First-principles data

Q: What does MVS give for a (110) slab of MgRuNiAl in F-43m, no. 216 (16.8 Å thick)?
A: The work function is 4.39 eV.